According to DFT-LDA, Ni2Cu3Au3 (P2/m) has an average distance d_avg from Cu to the 12 nearest atoms of 2.651 angstrom and an average distance d_avg from Au to the 12 nearest atoms of 2.657 angstrom.